* reaction HI* + O* → OH* + I* on Al-terminated γ-TiAl(110): rev-vdW-DF2 breaking I-H bond distance at the TS 1.71 angstrom, d(H–O) at the transition state for the incipient bond 1.58 angstrom, abs(ν_imag) at the TS, rigid slab 116 cm^-1, q_ads(TS), net Bader charge -1.61 e, change in forward activation energy on including zero-point energy -0.02 eV